DFT results

Crystal	Space group	Case	Functional	Atomic volume [Å³/atom]
MgZnO$_2$	P$\bar{6}$m2, hexagonal	at 3 GPa	GGA-PBEsol	11.0